DFT results

Within r2SCAN meta-GGA, Zr₂AsPS₂ (Imm2) is found to have a 4d-projected electron count per Zr site in the occupied bands of 2.8, a 4s-projected electron count per As site in the occupied bands of 1.6, a centre of gravity of the occupied As 4s states with respect to the Fermi energy of -10.79 eV, a 4p-projected electron count per As site in the occupied bands of 3.5, a centre of gravity of the occupied As 4p states with respect to the Fermi energy of -2.92 eV and a 3p-projected electron count per P site in the occupied bands of 3.6.

CuAuGa₂Te₄ (I4̄) was studied in r2SCAN+rVV10, where its 3d-projected electron count per Cu site in the occupied bands equals 9.8, its DOS-weighted average of E − E_VBM over occupied Cu 3d states equals -2.43 eV, its 5d-projected electron count per Au site in the occupied bands equals 9.8, its DOS-weighted average of E − E_VBM over occupied Au 5d states equals -4.06 eV, its 4s-projected electron count per Ga site in the occupied bands equals 1.2 and its DOS-weighted average of E − E_VBM over occupied Ga 4s states equals -7.50 eV.

Within r2SCAN meta-GGA, NbFe₄Ga (F4̄3m) is found to have an unscreened Drude plasma energy of 2.85 eV, a lowest volume plasmon energy Ep of 16.80 eV, a solar absorptance αs (opaque) of 40 %, a daylight transmittance of a 10 nm film of 18 % and a mean imaginary part of the interband dielectric function from 800 to 2500 nm of 46.

Within r2SCAN meta-GGA, Na₅Ho₄Si₄O₁₆F (I4̄) is found to have a 2p-projected electron count per F site in the occupied bands of 5.6 and a DOS-weighted average of E − E_VBM over occupied F 2p states of -3.29 eV.

Within r2SCAN meta-GGA, Y₃In₂Al₂ (C2/m) is found to have a formation energy from the elements of -0.53 eV/atom.

Cs₂NdTbS₄ (P3̄m1) was studied in r2SCAN+rVV10, where its electron band mass equals 0.55 m_e.

rocksalt KH was studied in HSE06 hybrid DFT, where its theoretical Eg equals 4.50 eV.

Within r2SCAN meta-GGA, Sc4MgRh2Ga (R-3m) is found to have a real relative permittivity (n² − k²) at 633 nm of 1.1 and an ε2 at 633 nm of 8.5.

Within r2SCAN meta-GGA, TlY(SeO₄)₂ (C2/m) is found to have a mean atoms-in-molecules (AIM) charge on Tl of 0.88 e, a mean atoms-in-molecules (AIM) charge on Y of 2.37 e, a mean atoms-in-molecules (AIM) charge on Se of 3.02 e and a mean atoms-in-molecules (AIM) charge on O of -1.16 e.

HfTaFe4 (F-43m) was studied in r2SCAN meta-GGA, where its theoretical fundamental gap including spin–orbit effects equals 0.00 eV.

Rb₃Cd₂MnF₉ (P3̄m1) was studied in r2SCAN+U shifted to the HSE06 gap, where its refractive index in the long-wavelength limit equals 1.51, its high-frequency dielectric constant equals 2.29, its real part of the complex refractive index at 589 nm equals 1.52, its optical birefringence (λ → ∞) equals 0.000, its birefringence at 589 nm equals 0.000 and its Abbe number equals 62.

Bi₃SbSe₃ (P2₁/m) was studied in r2SCAN+rVV10, where its band gap pressure coefficient equals -67.9 meV/GPa, its theoretical volumetric deformation potential of the energy gap equals 1.60 eV and its B equals 23.6 GPa.

LaAlBr (R3̄m) was studied in r2SCAN+rVV10, where its NN Al–Al separation equals 2.55 angstrom and its nearest-neighbour La–Br distance equals 3.09 angstrom.

Pu₂BrF₄ (R3̄m) was studied in r2SCAN meta-GGA, where its net spin moment equals 1.57 Bohr magnetons per atom.

ZnCr₃(SO₄)₆ (R3) was studied in r2SCAN+U, where its 3d-projected local density of states at the Fermi level per eV per zinc atom equals 0.092, its 3d-projected local density of states at the Fermi level per eV per chromium atom equals 0.79, its 3p-projected local density of states at the Fermi level per eV per sulfur atom equals 0.004 and its 2p-projected local density of states at the Fermi level per eV per oxygen atom equals 0.17.

Within r2SCAN meta-GGA, La₂P₄O₁₃ (C222₁) is found to have a nearest-neighbour P–O distance of 1.49 angstrom and a nearest-neighbour La–O distance of 2.37 angstrom.